{"compound": "TiAs", "space_group": "P63/mmc", "method": "MACE-MPA-0 (machine-learned potential)", "ΔH_f [eV per atom]": -0.87}
{"compound": "wurtzite AlP", "space_group": "P63mc", "system": "-3.6% biaxial strain in the (11-20) plane, other dimensions held", "method": "MACE-MPA-0+D3(BJ) (machine-learned potential)", "remark": "without LO-TO splitting", "ω_max(Γ) [1/cm]": 469}
{"compound": "perovskite potassium trifluorozincate", "space_group": "Pm-3m, no. 221", "system": "-1% [001] uniaxial strain", "method": "PBE+D3", "CBM effective mass [mₑ]": 0.81}
{"compound": "monoclinic Mo2W2SeTe7", "space_group": "Pm, no. 6", "system": "-0.5% [010] uniaxial strain", "method": "rev-vdW-DF2", "lattice constant a [angstrom]": 6.076, "lattice parameter b [angstrom]": 3.490, "c [angstrom]": 14.02, "calculated density [g/cm3]": 8.555, "average nearest-neighbor distance [angstrom]": 2.685, "minimum first-shell distance around Mo [angstrom]": 2.569}